With SevenNet-l3i5 (machine-learned potential), we obtain for ZrMoPd₆ (No. 25) (remark: without LO-TO splitting) a maximum zone-center phonon frequency (no LO-TO splitting) of 195 cm-1. Calculations on BaHfN2 (R3m) (+2.4% biaxial strain in the (0001) plane) with LDA yield a total energy per atom referenced to zero strain of 13.37 meV/atom and an average in-plane stress (σ_xx + σ_yy)/2 (tensile > 0) of 4.566 GPa. Calculations on Cd₂SeTe (No. 156) (+3% (0001) biaxial strain) with PBE yield a computed VBM–CBM gap of 0.3 eV. Calculations on Cu₇Al (No. 166) (-2.4% biaxial strain in (112̄0), no Poisson relaxation) with PBEsol yield a DOS near E_F (about ±0.2 eV) of 0.290 states/eV per atom, a total energy per atom referenced to zero strain of 16.79 meV/atom and an average in-plane stress (σ_xx + σ_yy)/2 (tensile > 0) of -9.613 GPa.